Calculated properties

Crystal	Space group	Method	Remark	Result
Pt3RhSc2Si4	P-4m2, #115	DFT-r2SCAN	-	shear modulus 59.1 GPa; Young's modulus 160 GPa; Poisson ratio 0.35; density 9.25 g/cm³; hydrostatic bulk modulus 178 GPa; universal anisotropy index 0.42
P2S6Si	R3, #146	r²SCAN+rVV10	-	distance to the next valence band 0.19 eV
Li2N4SiW	I-4, #82	r²SCAN shifted to the HSE06 gap	-	refractive index at long wavelengths 2.25; electronic permittivity 5.08; refractive index at 589 nm 2.33; birefringence at long wavelengths 0.067; birefringence at 589 nm 0.072; Abbe number 22
AlCo8Zr3	R3m, #160	DFT-r2SCAN	-	log moment slope with log volume 1.82; hydrostatic bulk modulus 164 GPa
Ba2Be2CeP4	C2/m, #12	DFT-r2SCAN	-	electron density of states mass 8.6 m_e; effective density of conduction states at 300 K 6.3e+20 per cm³; distance to the next conduction band 0.01 eV; hole mass 1.0 m_e; hole density of states mass 1.8 m_e; effective density of valence states at 300 K 6.2e+19 per cm³
Al	I4/mmm, #139	DFT-r2SCAN	elastically unstable	elastic constant (C11) 35.6 GPa; elastic constant (C12) 128 GPa; elastic constant (C13) 73.5 GPa; elastic constant (C33) 144 GPa; elastic constant (C44) 45.4 GPa; elastic constant (C66) 52.1 GPa
Br4In2KNa	P2/m, #10	r²SCAN+rVV10	-	quadrupole coupling size (Na) 0.269 MHz; highest NQR line (Na) 0.135 MHz
CsK5O2I2	Cmmm	r²SCAN+rVV10	-	hole mass (along b) 0.53 m_e; hole mass (along c) 11 m_e; hole mass (along a) 13 m_e
AsCaKO4	Cmcm, #63	DFT-r2SCAN	-	bulk over shear modulus 1.85; longitudinal sound speed 6.01 km/s; transverse sound speed 3.37 km/s; mean sound speed 3.75 km/s; Debye temperature 453 K; minimum lattice thermal conductivity 1.2 W/(m K)
B6Co12La	R-3m, #166	DFT-r2SCAN	-	nearest neighbours (Co–B) 2.02 Å; nearest neighbours (La–B) 3.06 Å
AgHf3Rh4	R-3m, #166	DFT-r2SCAN	-	interband ε2 (3 eV) 16; interband ε2 (5 eV) 15
Ba3LaO4	C2/m, #12	DFT-r2SCAN	-	resistivity times mean free path along worst axis 28.6 ×10⁻¹⁶ Ω m²
O4SnW	Cmmm, #65	DFT-r2SCAN	-	largest spin moment within a sphere 0.30 μB
Li13Sn5	P-3m1, #164	DFT-r2SCAN	-	interband ε2 (0.5 eV) 19; interband ε2 (0.75 eV) 12; interband ε2 (1 eV) 13; interband ε2 (1.25 eV) 14; interband ε2 (1.5 eV) 12; interband ε2 (2 eV) 10
Fe2CoGaN	P4/mmm	DFT-r2SCAN	-	interband ε2 (3 eV) 16; interband ε2 (5 eV) 12
Co3Ga4Mn	P4/mmm, #123	DFT-r2SCAN	-	site moments (Mn) 3.19 μB
Cl6HgPuTl2	R3, #146	r²SCAN+rVV10 shifted to the HSE06 gap	-	refractive index at 589 nm (across c) 2.00; refractive index at 589 nm (along c) 2.17
C14H32B2MnO18	P-1, #2	r²SCAN+rVV10	-	nearest neighbours (H–O) 0.98 Å; nearest neighbours (H–C) 1.08 Å; nearest neighbours (C–O) 1.26 Å; nearest neighbours (B–O) 1.36 Å; nearest neighbours (C–C) 1.38 Å; nearest neighbours (Mn–O) 2.12 Å
Mg6Ni5	Immm, #71	DFT-r2SCAN	-	plasma frequency 4.14 eV; rms Fermi velocity 5.34 ×10⁵ m/s; resistivity times mean free path 16.7 ×10⁻¹⁶ Ω m²; lowest plasma frequency 3.21 eV; highest plasma frequency 4.87 eV; resistivity times mean free path along best axis 12.8 ×10⁻¹⁶ Ω m²
RbNaNpBr6	P-31c	r²SCAN+U	-	mean Bader basin volume (Rb) 30.5 Å³; mean Bader basin volume (Na) 9.8 Å³; mean Bader basin volume (Np) 19.6 Å³; mean Bader basin volume (Br) 44.3 Å³
Br2DyErSe2	Pmm2, #25	r²SCAN+rVV10 shifted to the HSE06 gap	4f levels left out	onset of direct absorption at 1 per μm 3.83 eV; calculated onset above band gap 0.68 eV; onset of direct absorption at 10 per μm 3.93 eV; direct absorption at 589 nm 0.00 per μm; efficiency of an ideal solar cell 0.5 μm thick by direct absorption 0.4 %
C24H22Mn3N28	C2, #5	r²SCAN+rVV10 shifted to the HSE06 gap	-	calculated onset above band gap 0.05 eV; onset of direct absorption at 10 per μm 2.30 eV; direct absorption at 589 nm 1.6 per μm; efficiency of an ideal solar cell 0.5 μm thick by direct absorption 15.5 %
CrKP2S2Se5	C2, #5	r²SCAN+rVV10	-	Neel temperature 13 K; mean field temperature 22 K; Curie Weiss temperature -21 K; magnon bandwidth 5.5 meV; fastest magnon speed 2.8 km/s; slowest magnon speed 0.74 km/s
Pt2SiSnSr	P4/nmm, #129	DFT-r2SCAN	-	plasma frequency 4.81 eV; rms Fermi velocity 6.57 ×10⁵ m/s; resistivity times mean free path 14.7 ×10⁻¹⁶ Ω m²; lowest plasma frequency 3.20 eV; highest plasma frequency 5.44 eV; resistivity times mean free path along best axis 11.2 ×10⁻¹⁶ Ω m²